Compound	Space group	System	Functional	Remark	Result
CoCu2	I4/mmm	(110) surface, 5.2 Å film	MACE-MPA-0 (machine-learned potential)	-	surface energy 1.68 J/m2
In5P3As2(11-20) surface	R3m, rhombohedral	6.3 Å thick	GGA-PBEsol	-	surface energy 0.66 J/m2
Bi3SbS3Te3	Cm	-	GGA-PBEsol	-	shortest distance between two atoms 2.607 Å
GaAl5N6	P3m1, trigonal	Se(N) center (site 5 of 6), 1 of 24 replaced	GGA-PBE	doubtful: it includes the strain energy of another functional's geometry	substitution energy 4.06 eV